Computed values

When Ce3PdPt2InSn2 [Amm2] is calculated with r²SCAN, the Ce 5d contribution to N(E$_{F}$) in states per eV per Ce atom is 0.32, the Ce 4f contribution to N(E$_{F}$) in states per eV per Ce atom is 1.44, the Pd 4d contribution to N(E$_{F}$) in states per eV per Pd atom is 0.069, the Pt 5d contribution to N(E$_{F}$) in states per eV per Pt atom is 0.080, the In 5s contribution to N(E$_{F}$) in states per eV per In atom is 0.019 and the In 5p contribution to N(E$_{F}$) in states per eV per In atom is 0.21.